DFT results

Within DFT-HSE06, the Re<sub>Si</sub> defect in 3C-SiC (#216) is found to have a spectral width of the emission at room temperature (e⁻ capture, initial q = +2) of 0.45 eV.

The Ce<sub>Ga</sub> defect in β-Ga<sub>2</sub>O<sub>3</sub> (#12) (on the 4i site with 6 O neighbours at a mean 2.00 Å) was studied in DD-RSH-CAM (remark: not checked against measurements), where its emission linewidth at room temperature for hole capture by the 0 charge state equals 0.77 eV.